| crystal | case | theory | remark | activation barrier from the adsorbed state [eV] |
|---|---|---|---|---|
| methylated a-SiO$_{2}$ (SiOCH model) with 2.8 Si-CH$_{3}$ and 1.4 OH per nm² | reaction AcOH → OAc* + H* (by O-H scission, opening one of the surface's Si-O bonds; AcOH = acetic acid), lateral cell area: 1.45 nm² | r2SCAN+rVV10 | this method missed its lab check on barriers; a lower, reacted state exists; one patch of a glass that a learned potential made; the slab may have a lower form | 1.55 |